Calculated properties

r2SCAN predicts that MgZnO2 (P3m1) (-2% biaxial strain in the (10-10) plane) has a lowest optical phonon at the zone centre (negative if imaginary) of 81.70 cm⁻¹, a mean electronic relative permittivity of 3.706 and a long-wavelength refractive index (mean over directions) of 1.925. PBE predicts that Co2 Fe1 Pt1 (Cm) (uniaxial strain ε = -1.5% along [001]) has a lattice constant a of 8.982 Å, a lattice constant b of 5.304 Å, a lattice constant c of 6.261 Å, a density of 12.32 g/cm³, a mean distance to the nearest neighbour of 2.513 Å and a shortest distance from Co to its first shell of neighbours of 2.467 Å. SevenNet-0 (machine-learned potential) predicts that Ge2 Se3 Sn1 (Cm) (under biaxial strain of +0.8% in the (001) plane) has an energy relative to the unstrained cell of 0.387 meV/atom and a mean in-plane stress, positive in tension of 0.293 GPa. PBE gives Cd2 F6 Zn1 (Immm) (3 GPa) an electron effective mass of 0.38 m_e. LDA gives wurtzite InSb (under biaxial strain of -0.5% in the (0001) plane) a lowest optical phonon at the zone centre (negative if imaginary) of 28.43 cm⁻¹. HSE06@PBE gives Na2 O1 (Fm-3m) (+2.4% biaxial strain parallel to (110), zero out-of-plane strain) a theoretical smallest direct gap of 3.282 eV. PBE predicts that Ga1 In1 N2 (P3m1) (uniaxial strain ε = -1.5% along [1-100]) has a volume of 14 Å³/atom. PBE predicts that F4 Li1 Sc1 (R-3m) (remark: doubtful) has an electron effective mass of 8.27 m_e. PBEsol predicts that Hf1 N3 Ti2 (I4/mmm) has a volume of 10 Å³/atom. r2SCAN+D3(BJ) gives Hf2 S6 Zr1 (P-3m1) a lowest optical phonon at the zone centre (negative if imaginary) of 20.41 cm⁻¹, a mean electronic relative permittivity of 7.714 and a long-wavelength refractive index (mean over directions) of 2.777. optB88-vdW gives an isolated sheet of Br1 N1 Zr1 (remark: without LO-TO splitting) a highest zone-center phonon of 642 cm-1. LDA gives Co1 K1 O2 (Cmme) (under biaxial strain of +3% in the (001) plane) (remark: doubtful) a hole mass (harmonic mean over directions) of 9.210 m_e.